Formula	Space group	Case	Functional	Remark	Ga 2p binding energy shift with respect to the pristine bulk [eV]
IGZO (InGaZnO4)	P2/m	Sb substitutional on Ga (Sb(Ga)), Ga and Zn ordered in rows, charge +2, atom: Ga with 4 O at 1.86 to 1.95 Å, 3.2 Å from the defect	PBEsol ΔSCF on r2SCAN geometries	such values missed their lab check, which had only other elements	0.99